Computed values

## clean (100) face of TiN versus amorphous Si3N4 carrying 4.3 NH2 and 4.3 NH groups per square nanometer, initial uptake of bis(cyclopentadienyl)ruthenium after the inhibitor trimethoxy(propyl)silane (100 Pa; a full layer wherever it stays), P_prec = 10 Pa
transition-state theory on rev-vdW-DF2//r2SCAN+rVV10 (no better than guessing on published processes) results
remark: this method missed its lab check on sticking probabilities; first steps on ideal surfaces, not a film's selectivity; one patch of a glass that a learned potential made; the limits are for a further step that takes 1 s or no time; the slab has a lower form; this approach missed its lab check on selectivity
lower-bound log₁₀ uptake-rate ratio, TiN(100)/Si3N4, at 150 °C: 11.9
lower-bound log₁₀ uptake-rate ratio, TiN(100)/Si3N4, at 250 °C: 9.8
lower-bound log₁₀ uptake-rate ratio, TiN(100)/Si3N4, at 350 °C: 8.4
upper estimate of the log10 relative uptake rate, TiN (100) versus Si3N4, at 150 °C: 16.9
upper estimate of the log10 relative uptake rate, TiN (100) versus Si3N4, at 250 °C: 13.9
upper estimate of the log10 relative uptake rate, TiN (100) versus Si3N4, at 350 °C: 11.8